{"formula": "one N atom replacing one O atom in amorphous In-Ga-Zn oxide (In:Ga:Zn atomic ratio 1:3:2)", "case": "O site originally coordinated by three Ga atoms at 1.85, 1.87 and 1.89 Å", "xc": "DD-PBE0", "remark": "a learned potential made the glass; not checked against measurements, and a related check on crystals missed; a single hole may be bound too weakly; one site in one model", "E_c − ε(0/+1) [eV]": 1.87, "E_c − ε(−1/0) [eV]": 1.87, "ε(0/+1) − E_v [eV]": 1.99, "ε(−1/0) − E_v [eV]": 1.99}
{"formula": "Li8Pb3", "sg": "R-3m, no. 166", "case": "at the r2SCAN equilibrium geometry", "xc": "HSE06", "Sharvin conductance per unit area through the (0001) plane [×10¹⁵ S/m²]": 0.208, "Sharvin conductance per unit area through the (10-10) plane [×10¹⁵ S/m²]": 0.347, "Sharvin conductance per unit area through the (11-20) plane [×10¹⁵ S/m²]": 0.344, "Sharvin conductance per unit area through the (10-11) plane [×10¹⁵ S/m²]": 0.342}